Crystal  Symmetry  Theory  max. Γ phonon freq. (computed cell) [cm-1]
zinc orthostannate  I-42d, #122  DFT (PBEsol)  644.2